DFT results

crystal  symmetry  case  theory  result  experiment
ThAuSn  P63/mmc  -  r2SCAN  magnetic moment 0.00 Bohr magnetons per atom  -
B2TeSe4  I4/m  -  r2SCAN+rVV10  magnetic moment 0.00 Bohr magnetons per atom  -
TlGaNH  P3m1  -  HSE06+D3  V/N 15.1 Å³ per atom  -
Li2AlB2  R-3m  -  r2SCAN+rVV10  formation energy per atom -0.10 eV atom⁻¹  -
BaMgBiH  P3m1  -  r2SCAN  mass density 5.74 g cm⁻³; decomposition energy (negative if stable) -38 meV atom⁻¹; cohesive energy of the solid 2.89 eV atom⁻¹  -
samarium oxysulfide  P-3m1  -  r2SCAN  mass density 6.80 g cm⁻³; decomposition energy (negative if stable) -124 meV atom⁻¹  density = 6.9 g/cm³ (hexagonal)
Cs2Pb2O3  I213  -  HSE06 with spin-orbit coupling  fraction of the CBM spin texture along a single axis (HSE06) 33 %; HSE06 spin splitting at the conduction band minimum 1 meV; energy gap Eg from the HSE06 hybrid functional with spin–orbit interaction 1.87 eV; HSE06 VB-edge uniaxial spin fraction 33 %; VBM spin splitting (HSE06) 0.000 meV; αR (CBM, HSE06) 0.10 eV Å  -
BPN2  Pmn21  temperature: 300, bands: hse06, carriers: holes, doping: 19  phonons at Γ and the response to a field (r2SCAN)  total (electronic + ionic) dielectric constant passed to AMSET 8.4; effective phonon energy for polar optical scattering 106 meV  -
NaLi3(SO4)2  P-3  -  HSE06, on the structure from r2SCAN  ion-clamped dielectric constant from the HSE06 hybrid functional 2.35  -
Ba2HgO3  R-3m  temperature: 300  Boltzmann equation in PET-MAD (on a structure that the potential relaxed and DFT didn't)  direction-averaged lattice thermal conductivity at 300 K from the phonon BTE with a machine-learning interatomic potential 2.20 W m⁻¹ K⁻¹; lattice contribution to the thermal conductivity at 300 K, maximum over all directions (Boltzmann transport, machine-learnt potential) 3.00 W m⁻¹ K⁻¹; phonon thermal conductivity κph in the direction where it is lowest, from the Boltzmann equation with an ML potential at 300 K 1.70 W m⁻¹ K⁻¹; κph anisotropy ratio (max/min, 300 K, MLFF + BTE) 1.77; average lattice thermal conductivity without isotope scattering at 300 K from the Boltzmann transport equation with a machine-learned interatomic potential 2.20 W m⁻¹ K⁻¹; mode-averaged relative phonon linewidth ⟨Γ/ω⟩ (MLFF + BTE, 300 K) 6.9 %  -
NaTl2InF6  Fm-3m  -  HSE06  V/N 16.9 Å³ per atom  -
Ca2Pt2Cd  Immm  -  r2SCAN+rVV10  mass density 8.83 g cm⁻³; cohesive energy of the solid 4.46 eV atom⁻¹; DOS at EF 0.41 per eV per atom  -
Ba7PbCl16  Pm  -  r2SCAN+rVV10  V/N 28.5 Å³ per atom  -
NbTe4I  C2/c  -  HSE06  calculated direct band gap 0.88 eV  -
GaAsP2O8  C2/c  -  r2SCAN  mass density 3.88 g cm⁻³; decomposition energy (negative if stable) 30 meV atom⁻¹; cohesive energy of the solid 5.00 eV atom⁻¹  -
CsTlO  C2/m  -  r2SCAN+rVV10  magnetic moment 0.00 Bohr magnetons per atom  -